Calculations on silicon substituting for yttrium adjacent to germanium substituting for yttrium ($\mathrm{Si_{Y}}$–$\mathrm{Ge_{Y}}$) in cubic Y$_{2}$O$_{3}$ (space group Ia$\bar{3}$, no. 206) (charge -2, C1 symmetry, local vibrational mode: the highest of 3, mainly a stretch of O-Si) with r²SCAN (remark: its lab check passed, but had no case like this) yield a ²⁸Si→³⁰Si isotope shift of the harmonic frequency for the defect's Si atom of -11.5 cm^-1 and a ¹⁶O → ¹⁸O isotope shift of the harmonic frequency for an O atom 1.65 Å from the defect Si atom of -25.2 cm^-1.
With r2SCAN+rVV10//rev-vdW-DF2, we obtain for the reaction HCOOH* → HCO* + OH* on Ru(0001) precovered with 4.9 C2H5 per nm² (1.02 nm² cell) (remark: the same calculation in rev-vdW-DF2 missed its lab check on clean surfaces' barriers; the layer has a lower arrangement that the search missed; the search may have missed a lower arrangement of the layer) a barrier height from the adsorbed reactant to the transition state of 0.25 eV, an E$_{a}$,rev (from separately adsorbed products) of 0.66 eV and an E$_{TS}$(covered) − E$_{TS}$(clean), both relative to the gas phase of 0.16 eV.
With rev-vdW-DF2, we obtain for Cp adsorbed on Al/Cu-terminated θ-CuAl2(101) a q$_{ads}$ (Bader) of -0.61 e, a ΔΦ (after minus before adsorption) at one adsorbate per 1.41 nm² of -0.25 eV and a highest harmonic wavenumber of the adsorbate of 3136 cm^-1.
With r2SCAN+rVV10, we obtain for a surface O atom (bonded to H and Si, and to Mn of the adsorbate; 0.1 Å above the adsorbate-free surface's top heavy atom) beside the adsorbed product of the step O-H* + MnCp2 → O-Mn(C5H5)* + CpH on low-cristobalite SiO$_{2}$ (101) facet terminated by single silanols at 4.9/nm² (areal coverage of 0.61 per square nanometer) (remark: the product may have lower forms) an O-H bond distance of 0.96 angstrom, an O-Si bond distance of 1.65 angstrom and an interatomic distance of the O-Mn bond (substrate to adsorbate) of 2.31 angstrom.
With HSE, we obtain for sulfur substituting for nitrogen adjacent to hafnium substituting for aluminum ($\mathrm{S_{N}}$–$\mathrm{Hf_{Al}}$) in wurtzite AlN (most stable configuration of each charge state) (remark: not checked against measurements) a trap level E$_{t}$ − E$_{v}$ (+1/0) of 4.60 eV, a pressure coefficient of the (+1/0) charge transition level with respect to the valence band edge of 3 meV/GPa and a d[E$_{C}$ − ε(+1/0)]/dP of 40 meV/GPa.
Calculations on one adsorbed manganese atom at a step with a triangular microfacet (B type) on the (0001) surface of osmium with transition-state theory on RPBE with r2SCAN+rVV10's prefactor (remark: the same calculation in r2SCAN+rVV10 missed its lab check on barriers) yield a hopping rate per path for step descent at 25 °C of 15000 s⁻¹, a hopping rate per path for step descent at 100 °C of 680000 s⁻¹, a hopping rate per path for step descent at 250 °C of 5.3e+07 s⁻¹ and a hopping rate per path for step descent at 400 °C of 5.9e+08 s⁻¹.
With DLPNO-CCSD(T)/CBS//B3LYP-D4 plus ωB97M-V/SMD solvation, we obtain for the reaction H$_{2}$O$_{2}$ + Hf(OH)$_{3}$(OHfF$_{2}$(OH)) → HfF$_{2}$(OH)(OOH) + Hf(OH)$_{4}$ in aqueous solution (purely implicit solvation in pure water, undissociated molecules at 1 M) (remark: checked against only a few measurements) a reaction Gibbs energy Δ$_{r}$G at 25 °C of 9.1 kJ mol⁻¹.
With RPBE on r2SCAN geometries, we obtain for tin substituting for molybdenum ($\mathrm{Sn_{Mo}}$) in MoP (space group P$\bar{6}$m2, no. 187) (chemical-potential range limited by precipitation of the pure elements or by vacancies forming spontaneously, without other compounds as competing phases) (remark: not checked against measurements) a solution energy of Sn under Mo-rich conditions, relative to bulk Sn of 4.78 eV and a solution energy of Sn under P-rich conditions, relative to bulk Sn of 3.53 eV.
With one-shot HSE06 on r2SCAN+rVV10 orbitals and geometries, we obtain for a free-standing (001) slab of monoclinic (P21/c) Hf$_{0.5}$Zr$_{0.5}$O$_{2}$ with 6 cation layers (Hf and Zr in alternate planes, 2×1 cell, bare, doped with 1 Si for Hf per 53 Å² cell, dopants in the second cation layer at the face with the lower vacuum level before doping) (remark: the same calculation in r2SCAN+rVV10 missed its lab check) a silicon segregation energy ΔE$_{seg}$ (zero at the film center, negative = more stable) of -0.060 eV per Si.
Calculations on the cleavage of the Al-O bond in Al(OH)$_{2}$(H$_{2}$O)-OSi(OH)$_{3}$ (a model cluster for Al silicate) by aqueous H$_{3}$PO$_{4}$ (microsolvated by 3 extra waters, 1 mol/L etchant, metal binds the entering ligand first) with ωB97M-V/SMD//B3LYP-D4 (remark: this method missed its lab check; includes the metal's uptake of water; the metal may hold too few waters; forms with a further bridge, which can be much lower, were left out) yield a ΔG of the reactant complex vs. separated reactants (25 °C) of -21.1 kJ mol⁻¹, a free energy of intermediate 1 (bond not yet cleaved, new ligand other than water bound to the metal) at 25 °C with respect to the separated reactants of -12.3 kJ mol⁻¹, a free energy of intermediate 2, with the bond unbroken and a new non-aqua ligand on the metal centre, relative to the isolated reactants at 25 °C of -52.7 kJ mol⁻¹ and a Gibbs free energy of TS3 (2 H transfers) relative to the separated reactants at 25 °C of -15.6 kJ mol⁻¹.
Calculations on Ar bound to the N vacancy in AlTiN$_{2}$ (space group I4$_{1}$/amd, no. 141) (Ar next to 3 Al, 3 Ti and 10 N, vacancy formation included, Ar from Ar gas, removed N referenced to the pure element) with PBEsol on rescaled r2SCAN geometries (remark: not checked against measurements) yield a solution energy without ZPE correction of 11.46 eV and a zero-point-corrected dissolution energy (zero-point term from r²SCAN) of 11.51 eV.
With one-shot HSE06 on r2SCAN+rVV10 orbitals and geometries, we obtain for a substrate-free HfO$_{2}$ film 6 cation layers thick, cut parallel to the (010) plane of the antipolar Pbca crystal (each surface loses 2 O per 50 Å² cell and gains 2 F per O lost, hkl referred to a 10.0 × 5.2 × 5.0 Å cell) (remark: not checked against measurements) a surface energy per unit area (mean of both faces, relative to the crystal and free HF and H2O at 0 K) of -0.06 J m⁻², a relative energy (references: monoclinic P21/c bulk, free HF and free H$_{2}$O, 0 K) of 41.7 meV per cation and a bulk energy difference ΔE, parent phase minus monoclinic (P21/c) phase of 56.9 meV per cation.